DFT results

Compound & Symmetry & Theory & Result & expt. \\
\hline
Hf$_2$Ir & No. 227 & r²SCAN & wavelength of the dip in reflectivity 480 nm; reflectance at the dip minimum 45 % & - \\
PbSe$_8$V$_4$ & No. 12 & r²SCAN & average volume of lead atoms by Bader partitioning 28.1 Å³; average volume of vanadium atoms by Bader partitioning 10.1 Å³; average volume of selenium atoms by Bader partitioning 30.5 Å³ & - \\
S$_4$TaTi & No. 12 & r²SCAN+rVV10 & plasma frequency 3.55 eV; RMS Fermi velocity 5.05 ×10⁵ m/s; product of resistivity and mean free path 20.3 ×10⁻¹⁶ Ω m²; minimum plasma energy ħω_p 1.28 eV; ω$_p$,max 4.49 eV; electrical resistivity times electron mean free path (ρ·λ) for transport along the best axis 13.0 ×10⁻¹⁶ Ω m² & - \\
AlBiO$_3$ & No. 62 & r²SCAN shifted to the HSE06 gap & refractive index for 589 nm light polarised parallel to the a-axis 2.48; n$_b$(589 nm) 2.52; refractive index along the c axis at 589 nm 2.51 & - \\
chalcopyrite GaLiTe$_2$ & - & HSE & calculated smallest direct band-gap energy E$_g$,dir 2.64 eV; calculated fundamental gap including spin–orbit effects 2.24 eV; calculated minimum vertical band gap in the presence of SOC 2.37 eV & band gap = 2.41 eV (chalcopyrite, single crystal, 298 K) \\
Y4RhSn8 & Pmm2 & r²SCAN & C$_{11}$ 125 GPa; C$_{12}$ 48.2 GPa; C$_{13}$ 43.6 GPa; C$_{22}$ 113 GPa; C$_{23}$ 48.6 GPa; C$_{33}$ 93.5 GPa & - \\
As$_4$CaMg$_5$ & No. 164 & r²SCAN & conduction-band density-of-states effective mass 1.7 m0; effective conduction band density of states (300 K) 5.7e+19 per cm³; energy separation between the two lowest conduction bands 0.16 eV; hole effective mass 0.36 m0; m$_{dh}$* 0.55 m0; effective density of states for holes at room temperature 1e+19 per cm³ & - \\
CeHf$_7$O$_{16}$ & No. 1 & r²SCAN+SOC & valence-band spin splitting Δ$_v$ 2 meV; linear-in-k valence-band spin-splitting parameter 0.06 eV Å; conduction-band spin splitting 12 meV & - \\
BaCa$_2$MoO$_6$ & No. 148 & r²SCAN & electric field gradient V$_{zz}$ at O -0.90 ×10²¹ V/m²; EFG asymmetry parameter η at the O site 0.98; magnitude of C$_Q$(O) 0.556 MHz; frequency of the uppermost O NQR line 0.148 MHz & - \\
MgRh$_4$SnZn$_2$ & No. 123 & r²SCAN & real permittivity ε′ at 633 nm 0.09; imaginary part of the dielectric constant at a wavelength of 633 nm 17 & - \\
IO$_{12}$P$_3$Pb$_5$ & No. 176 & r²SCAN & energy above the convex hull 19 meV per atom; atomisation energy per atom 4.80 eV atom⁻¹; ρ$_{calc}$ 7.11 g/cm³; ΔH$_f$ (incl. SOC) -1.878 eV atom⁻¹ & - \\
Ag$_2$Br$_8$IrPb & No. 10 & HSE & calculated bandgap energy 0.00 eV & - \\
Ca3Rh4P4 & I-43m & r²SCAN & bare Drude plasma energy 3.03 eV; lowest bulk plasmon energy 16.23 eV; solar absorptance at zero transmittance 51 %; visible light transmission (VLT) through a 10 nm film 34 %; mean interband ε″ (800–2500 nm) 23 & - \\
AgGd$_3$Rh$_2$ & No. 123 & r²SCAN & average QTAIM charge of Gd 1.42 e; average QTAIM charge of Rh -1.58 e; average QTAIM charge of Ag -1.10 e & - \\
Ba$_8$FeNb$_6$O$_{24}$ & No. 12 & r²SCAN+U & ρ$_{calc}$ 6.29 g/cm³ & - \\
skutterudite Ir$_2$S$_3$Sn$_3$ & - & HSE & calculated smallest direct band-gap energy E$_g$,dir 1.36 eV; calculated fundamental gap including spin–orbit effects 1.34 eV; calculated minimum vertical band gap in the presence of SOC 1.40 eV & - \\
ordered CaSn$_{0.5}$Ge$_{0.5}$ & No. 38 & r²SCAN & Ge 4p electron count per atom (filled states) 3.6; E$_F$-referenced center of mass of the occupied Ge 4p partial DOS -2.46 eV & - \\
SiH & P-3m1 & r²SCAN+rVV10 & C$_{11}$ 122 GPa; C$_{12}$ 31.7 GPa; C$_{13}$ 6.3 GPa; C$_{33}$ 12.3 GPa; C$_{44}$ 9.3 GPa; C$_{14}$ -1.7 GPa & - \\
Bi$_4$Ca$_3$Cu$_2$Zn$_2$ & No. 164 & r²SCAN+rVV10 & magnitude of C$_Q$(Zn) 0.635 MHz; frequency of the uppermost Zn NQR line 0.190 MHz & - \\
BaCo$_2$Si$_2$ & No. 139 & r²SCAN & intensity reflection coefficient at 450 nm 41 %; intensity reflection coefficient at 550 nm 38 %; intensity reflection coefficient at 633 nm 41 %; intensity reflection coefficient at 650 nm 45 % & - \\
F$_2$OSeY$_2$ & No. 176 & r²SCAN & average QTAIM charge of Y 2.22 e; average QTAIM charge of O -1.42 e; average QTAIM charge of Se -1.36 e; average QTAIM charge of F -0.83 e & - \\
Co$_3$Fe$_5$ & No. 139 & r²SCAN & heat of formation -0.18 eV atom⁻¹ & - \\
Na$_2$O$_6$OsTl$_2$ & No. 12 & r²SCAN & Tl 6s electron count per atom (filled states) 1.6; normalized first moment of the occupied Tl 6s projected density of states about the VBM -4.18 eV; Tl 6p electron count per atom (filled states) 0.7; normalized first moment of the occupied Tl 6p projected density of states about the VBM -3.98 eV; Os 5d electron count per atom (filled states) 4.7; normalized first moment of the occupied Os 5d projected density of states about the VBM -6.40 eV & - \\
IrNi$_{14}$Zn & No. 38 & r²SCAN & abs(m$_{spin}$) on Ir (SOC) 0.50 μ_B; total spin magnetization with SOC 10.29 μB per formula unit & - \\
Sr$_3$Zn$_8$ & No. 71 & r²SCAN & V/N 22.8 Å³/atom & - \\
Ga$_4$InPd$_3$Sr$_2$ & No. 115 & r²SCAN & CIE L* 83; CIELAB a* -1; b* (CIELAB color) 6; C*$_{ab}$ 6 & - \\
Ag$_2$Cl$_6$IrTl & No. 148 & r²SCAN+rVV10 & distance between the nearest iridium and chlorine atoms 2.35 Å; distance between the nearest silver and chlorine atoms 2.72 Å; distance between the nearest thallium and chlorine atoms 3.18 Å & - \\
LaZrTiIr2 & I-4m2 & r²SCAN & wavelength of the dip in reflectivity 460 nm; reflectance at the dip minimum 42 % & - \\
CoMgO$_6$Si$_2$ & No. 15 & r²SCAN+U & average volume of magnesium atoms by Bader partitioning 4.9 Å³; average volume of cobalt atoms by Bader partitioning 8.9 Å³; average volume of silicon atoms by Bader partitioning 2.8 Å³; average volume of oxygen atoms by Bader partitioning 13.8 Å³ & - \\
C$_{17}$H$_{15}$ClO$_5$ & No. 2 & r²SCAN+rVV10 & C 2p electron count per atom (filled states) 2.7; normalized first moment of the occupied C 2p projected density of states about the VBM -5.37 eV; H 1s electron count per atom (filled states) 0.7; normalized first moment of the occupied H 1s projected density of states about the VBM -5.76 eV; O 2p electron count per atom (filled states) 4.3; normalized first moment of the occupied O 2p projected density of states about the VBM -4.27 eV & - \\
BaAu4In4 & P42/nmc & r²SCAN & Ba 5d projected DOS at the Fermi level (states/eV per Ba atom) 0.63; Au 5d projected DOS at the Fermi level (states/eV per Au atom) 0.085; In 5s projected DOS at the Fermi level (states/eV per In atom) 0.10; In 5p projected DOS at the Fermi level (states/eV per In atom) 0.50 & - \\
AlMgNi & No. 74 & r²SCAN & imaginary dielectric function ε$_2$ (interband only) at 3 eV 16; imaginary dielectric function ε$_2$ (interband only) at 5 eV 6.9 & - \\